Co_i in amorphous GeSe<sub>2</sub> (charge 0, mean over cells' lowest sites) was studied in HSE06 on r2SCAN geometries (remark: not checked against measurements; a learned potential made the glass; the guest binds to a flaw of the glass in some cells; this method may prefer other sites), where its solution energy relative to an isolated Co atom equals -4.07 eV.